First-principles data

LaZn2Si2 (#139)
functional: isotropic Eliashberg theory in r2SCAN
T_c (isotropic Migdal–Eliashberg): 1.1 K